DFT results

GGA-PBE predicts that MnCoPdNi (Pmmm, orthorhombic) (ε_biax = -3% in the (100) plane, all other strains zero) has a near-Fermi-level density of states (DOS, window half-width ≈ 0.2 eV) of 1.100 states/eV per atom, a mean magnitude of the group velocity on the Fermi surface of 2.603 10⁵ m/s, a maximum spin magnetic moment on a single atom of 3.194 μB and a mean in-plane stress (negative in compression) of -12.29 GPa.
GW (G0W0@PBE) gives InGaO3 (R-3) (at 4 GPa) a calculated band-gap energy of 3.29 eV. When InGaO3 (β-Ga2O3 type, C2/m) at ambient pressure is measured, the band gap is 3.3 eV (approximate).
GGA-PBE predicts that BaSrHf2S6 (P-6m2, hexagonal) (remark: doubtful: the gap is so narrow that the bands may be crossed or inverted) has a calculated band-gap energy of 0.09 eV.
PBE+D3(BJ) gives As2S3 (C2/m) (on the lattice of As2Se3) a nearest-neighbor distance averaged over all atoms of 2.394 Å and a S-site bond distance averaged over the first neighbor shell of 2.622 Å.